Task: estimate the r2SCAN result for Nb at the Σ5 (310)[001] symmetric tilt grain boundary in fcc Cu (substituting on the most open Cu site, one solute atom per 0.81 nm²) (remark: this method missed its lab check).
Answer: impurity segregation energy with respect to the substitutional position in bulk Cu (negative = attractive) -1.22 eV